Simulation summary

- Zr8Cu2FeNi (space group P422): HISS volume 19.0 Å³/atom
- trigonal Ba3CaRu2O9 (space group P-3m1): r2SCAN meta-GGA density of states within about 0.4 eV of the Fermi level 0.605 states/eV per atom
- tetragonal HfNi2Si2 (space group I4/mmm), (100)-oriented surface, film thickness 7.4 Å: SevenNet-l3i5 (machine-learned potential) surface energy 1.68 J/m2
- Ca3LaPd4 (space group P4/mmm), Y substituting for Ca (next to 6 Ca and 8 Pd), 1 in 12: DFT (PBEsol) substitution energy -0.66 eV